compound & symmetry & theory & HSE06 SHC [ħ/e S/cm] & HSE06 spin Hall conductivity with spin polarization parallel to the spin current [ħ/e S/cm] \\
\hline
cubic AuBiSi & #198 & HSE06, intrinsic part, bands filled at 300 K & 322 & 147 \\